B₂NP (P4̄m2)
functional: LAK
hole effective mass (harmonic mean over directions): 0.290 m0

InAl₃AsSb₃ (Cm), at 2 GPa
functional: PBE0-1/3
theoretical energy gap: 2.2 eV

Nb₂ZnC (P6₃/mmc)
functional: r2SCAN+rVV10
E_form: -0.5 eV per atom

LiSr₂NS (P4/mmm)
functional: DFT (LDA)
mean atomic volume: 20 Å³ per atom

MgNbCu₄ (F4̄3m)
functional: DFT-PBEsol
lowest zone-center optical phonon frequency (negative if imaginary): 97.72 cm⁻¹
electron-phonon coupling strength λ: 0.397
electronic MFP λe (T = 300 K): 3.670 nm

AlTlP₂ (I4̄2d)
functional: DFT-PBEsol
remark: without LO-TO splitting
highest optical phonon frequency at Γ: 441 cm⁻¹

CsCdP (P4/nmm)
functional: DFT-PBEsol
Debye temperature from elastic wave velocities: 187.9 K

CoGaGe (F4̄3m)
functional: DFT (LDA)
mean atomic volume: 14 Å³ per atom

Sn₂Si₃ (R3m)
functional: DFT-HSE06
theoretical energy gap: 0.3 eV

NiZnSi (Pmmm)
functional: DFT-PBEsol
lowest zone-center optical phonon frequency (negative if imaginary): 81.85 cm⁻¹

Sr3Ga2O6 (I4/mmm)
functional: TASK
average electron effective mass: 0.44 m0

Sc₄Al₃InO₁₂ (P1̄)
functional: SevenNet-0+D3(BJ) (machine-learned potential)
E_form: -3.2 eV per atom

PdAu₂In (P4/mmm)
functional: DFT-r2SCAN
a: 4.113 Å
lattice parameter c: 4.138 Å
ρ_calc: 14.60 g cm⁻³
mean nearest-neighbour distance: 2.908 Å

Cs₂Au₂ZnHgTe₄ (C222)
functional: r2SCAN+D3(BJ)-ATM
E_form: -0.6 eV per atom

BaRhSiO6 (P312)
functional: PBEsol+SOC
total magnetic moment per atom: 0.1 μB/atom

NiAu3 (P4/mmm), -4.5% biaxial strain in the (001) plane, other dimensions held
functional: EAM (force field)
remark: without LO-TO splitting
highest optical phonon frequency at Γ: 235 cm⁻¹

Ba3Sc2O6 (I4/mmm)
functional: DFT-PBEsol
remark: without LO-TO splitting
highest optical phonon frequency at Γ: 630 cm⁻¹

Cu₆TeSe₆ (R3̄m)
functional: SevenNet-l3i5 (machine-learned potential)
modulus of rigidity (Hill average): 18.80 GPa
isotropic Young's modulus in the Voigt–Reuss–Hill (VRH) scheme: 48.59 GPa
C11: 64.69 GPa
C12: 23.21 GPa
C13: 28.99 GPa
C33: 59.18 GPa

Ti₃Ni₂Ga (P4/mmm)
functional: DFT-r2SCAN
E_form: -0.4 eV per atom

Zn₆GeO₈ (Fm3̄m)
functional: DFT-r2SCAN
ρ_calc: 6.427 g cm⁻³
mean nearest-neighbour distance: 2.022 Å
a: 8.494 Å
mean bond length at the Zn site for 6-fold coordination: 2.131 Å

CuAg3Ge2Se2Te4 (P1)
functional: DFT-r2SCAN
mean atomic volume: 28 Å³ per atom

chalcopyrite AgAlS₂ (I4̄2d), +2.4% biaxial strain in the (001) plane
functional: DFT-r2SCAN
a: 5.860 Å
lattice parameter c: 9.968 Å
ρ_calc: 3.861 g cm⁻³
mean nearest-neighbour distance: 2.345 Å
smallest first-neighbour distance of silver: 2.594 Å
maximum first-shell bond length around silver: 2.594 Å
observed: unstrained AgAlS2 (chalcopyrite, I-42d): a = 5.695, c = 10.26 Å, density = 3.94 g/cm³

HfSnSSe₃ (Cm)
functional: PET-OMat-S+D3(BJ) (machine-learned potential)
modulus of rigidity (Hill average): 19.64 GPa
isotropic Young's modulus in the Voigt–Reuss–Hill (VRH) scheme: 49.14 GPa
νH: 0.251

TaRh₂Al (P4/mmm)
functional: r2SCAN+rVV10+SOC
average DOS within approximately ±0.2 eV of the Fermi level: 0.478 states/eV per atom
average Fermi velocity: 6.137 10⁵ m/s

Zr₂AgAl₃ (R3̄m)
functional: DFT-PBEsol
remark: doubtful: two programs disagree under PBEsol
electron-phonon coupling strength λ: 0.250

Sr₂BaAl (P4mm)
functional: DFT-HSE06
E_form: -0.1 eV per atom

InGa₃NAs₃ (Pm), +1% biaxial strain in the (010) plane
functional: DFT-PBEsol
average DOS within approximately ±0.2 eV of the Fermi level: 0.072 states/eV per atom
E_strained − E_unstrained: 2.094 meV atom⁻¹
average in-plane stress (tensile positive): 1.603 GPa

LiLuC2O6 (R-3)
functional: DFT-PBEsol
C13: 28.17 GPa
C33: 87.54 GPa
C44: 24.74 GPa
νH: 0.270
polycrystalline longitudinal sound velocity: 4.650 km/s
transverse elastic wave velocity in the polycrystal: 2.609 km/s

Cd₃Al₂O₆ (I4/mmm), at 6 GPa
functional: DFT-HSE06
theoretical energy gap: 1.5 eV

AuInPd (R3̄m)
functional: DFT-PBEsol
ρ_calc: 12.37 g cm⁻³
mean nearest-neighbour distance: 2.725 Å
a: 4.431 Å
lattice parameter c: 19.80 Å
avg. NN distance at the Pd site (4 neighbors): 2.733 Å

PbSbO2F (P21/m)
functional: SevenNet-0 (machine-learned potential)
lowest zone-center optical phonon frequency (negative if imaginary): 37.72 cm⁻¹

Rh₂AgSn (Fm3̄m)
functional: PET-MAD-S 1.6 (machine-learned potential)
lowest zone-center optical phonon frequency (negative if imaginary): 130.1 cm⁻¹